First-principles data

| Crystal | Case | Functional | Remark | Core-level C 1s binding energy (from the Fermi level, calibrated to one measured line) [eV] |
|---|---|---|---|---|
| bare NiAl(110) | C atom (bonded to H, O and 2 C) of intact adsorbed AlMe2(OiPr), coverage 1.08 per nm² | RPBE ΔSCF on r²SCAN+rVV10 geometries | its lab check passed, but had no case like this | 286.08 |